DFT results

abstraction Ru(CH2CHCHCH2)(PhEt)(g) + Br(g) → Ru(cyclo[C(CHCH3)CHCHCHCHCH])(CH2CHCHCH2)(g) + HBr(g), PhEt: ethylbenzene / ωB97X-D3(BJ) / Ru Hirshfeld charge (first product): 0.33 e / Br-H distance (new bond, second product): 1.42 Å / Mayer's bond order for the new bromine-hydrogen bond in the second-listed product: 0.99 / q_Hirshfeld(Br) in product 2: -0.10 e